Pb4S2SeTe [P4mm], under uniaxial strain of +4.5% in the [100] direction, other dimensions fixed / WC / calculated direct band gap 0.591 eV
HfTi2 [P-6m2] / HSE06 / calculated band gap 0.0 eV